Q: What does r²SCAN give for MgPdIn4 (I4/mcm)?
A: The formation energy is -0.31 eV per atom.

Q: What does r2SCAN+rVV10 give for rhombohedral Y2SiBr2 (No. 166)?
A: The formation energy is -1.60 eV per atom.

Task: estimate the r²SCAN result for orthorhombic CoMoAs (No. 62).
Answer: Mo 4d projected DOS at the Fermi level (states/eV per Mo atom) 0.49, Co 3d projected DOS at the Fermi level (states/eV per Co atom) 0.24, As 4s projected DOS at the Fermi level (states/eV per As atom) 0.008 and As 4p projected DOS at the Fermi level (states/eV per As atom) 0.041

Task: estimate the r2SCAN+rVV10 result for C4H14Cl4CuN2 (P21/c).
Answer: number of 2p electrons per carbon atom in filled states 3.0, occupied C 2p band center relative to the valence band maximum -5.05 eV, number of 3p electrons per chlorine atom in filled states 5.6 and occupied Cl 3p band center relative to the valence band maximum -1.95 eV

Task: estimate the r²SCAN result for CaLaPt8B2 (P6/mmm).
Answer: reflection dip wavelength λ_dip 480 nm and reflectance at the dip minimum 52 %

Q: What does r2SCAN+rVV10 give for triclinic C14H12Cl6Si2 (No. 2)?
A: The stiffness coefficient c24 is 3.2 GPa, the stiffness coefficient c25 is -0.9 GPa, the stiffness coefficient c26 is 1.1 GPa, the stiffness coefficient c34 is -2.1 GPa, the stiffness coefficient c35 is 0.4 GPa and the stiffness coefficient c36 is 1.4 GPa.

Q: What does r²SCAN give for orthorhombic Fe3Ba4S6F4 (No. 62)?
A: The effective mass of electrons is 39.00 mₑ.

Task: estimate the r²SCAN result for tetragonal ThSrLi2F8 (No. 82).
Answer: stiffness coefficient c16 10.8 GPa

Task: estimate the r2SCAN+rVV10 result for triclinic C11H7Co2N3O7 (No. 2).
Answer: stiffness coefficient c44 23.0 GPa, stiffness coefficient c55 21.8 GPa, stiffness coefficient c66 15.8 GPa, stiffness coefficient c14 8.5 GPa, stiffness coefficient c15 -2.7 GPa and stiffness coefficient c16 -12.2 GPa

Task: estimate the r2SCAN+rVV10 result for RbCdSbI6 (P312).
Answer: formation energy -0.75 eV per atom

Task: estimate the r2SCAN+U result for CuMgMn3O8 (C2/m).
Answer: effective mass of electrons 3.00 mₑ

Task: estimate the HSE result for rhombohedral FeSr3NaO6 (No. 167).
Answer: computed minimum direct band gap 2.69 eV

Q: What does r²SCAN give for tetragonal Ni2La3Si2N3 (No. 139)?
A: The zz component of the Ni electric-field-gradient tensor in its principal axis system is -2.45 ×10²¹ V/m², the EFG asymmetry parameter η at the Ni site is 0.00, the magnitude of the Ni quadrupole coupling constant is 9.61 MHz, the highest ν_NQR(Ni) is 4.80 MHz, the zz component of the Si electric-field-gradient tensor in its principal axis system is -1.70 ×10²¹ V/m² and the EFG asymmetry parameter η at the Si site is 0.00.

Q: What does r²SCAN give for beta-rubidium silanide?
A: The energy separation between the two highest valence bands is 0.94 eV.

Task: estimate the r²SCAN result for tetragonal Mn2CeLaSb2O2 (No. 99).
Answer: m_h* (ab plane) 6.2 mₑ

Task: estimate the r²SCAN result for orthorhombic In2Pd3Sb (No. 63).
Answer: electronic density of states at the Fermi level N(E_F) 0.43 per eV per atom